Calculated properties

InSn2 intermetallic, (001) surface slab, about 7 Å thick, with Sb for the outermost Sn; WC; calculated band gap 0.00 eV
Ge2Si10H3, 2D slab, with F for the outermost H; sX-LDA; calculated band gap 0.81 eV